First-principles data

[DFT (r2SCAN)] ordered InP₀.₇₅As₀.₂₅ (space group P4̄3m), lattice parameters set to In₄P₃Sb values: ⟨dNN⟩ = 2.621 Å, average distance from the As site to its 4 nearest neighbors = 2.667 Å